At the r2SCAN+rVV10 level, cubic Xe(111) covered by tetragonal GdVO<sub>4</sub>(100) shows a work of separation of 0.198 J/m^2, a minimum distance across the interface d<sub>min</sub> of 3.47 Å and an interfacial dipole of 0.0475 eV.
At the r2SCAN+rVV10 level, monoclinic ZrS<sub>3</sub>(001) covered by rhombohedral NaNO<sub>3</sub>(10-11) shows a work of separation of 0.195 J/m^2, a minimum distance across the interface d<sub>min</sub> of 2.91 Å and an interfacial dipole of -0.169 eV.
At the r2SCAN+rVV10 with HSE06 band edges level, F-43m LiZnP(110) on Ibam SiSe2(100), fit 2 shows a barrier height for holes going from LiZnP to SiSe<sub>2</sub> of 1.88 eV and a barrier height for electrons going from SiSe<sub>2</sub> to LiZnP of 1.07 eV.
At the HSE06 + SOC level, the junction between GaSb<sub>0.3125</sub>As<sub>0.6875</sub> and Al<sub>0.25</sub>Ga<sub>0.75</sub>As<sub>0.625</sub>Sb<sub>0.375</sub> on a (001) GaAs substrate shows a barrier height for electrons going from GaSb0.3125As0.6875 to Al0.25Ga0.75As0.625Sb0.375 of 0.227 eV, a barrier height for holes going from GaSb0.3125As0.6875 to Al0.25Ga0.75As0.625Sb0.375 of 0.0446 eV, a calculated band gap E<sub>g</sub> of GaSb0.3125As0.6875 of 0.909 eV and a calculated band gap E<sub>g</sub> of Al<sub>0.25</sub>Ga<sub>0.75</sub>As<sub>0.625</sub>Sb<sub>0.375</sub> of 1.18 eV.